Computed values

Crystal  Space group  Functional  Result
B15AsN16  C2/m  HSE06+D3  ρ 2.37 g/cc
Mg14Cd7Zn14GeSe34(001) surface  Cm, no. 8  r2SCAN meta-GGA  surface energy 0.60 J m-2